Calculations on acac adsorbed on Al-terminated θ-CuAl2(001) (acac: acetylacetonate) with rev-vdW-DF2 (remark: the surface itself rearranges) yield a smallest bond length between C of the adsorbate and Al of the surface of 2.04 Å, a smallest bond length between O of the adsorbate and Al of the surface of 1.87 Å, a longest C–C bond in the adsorbed species of 1.52 Å and a longest C–O bond in the adsorbed species of 1.49 Å.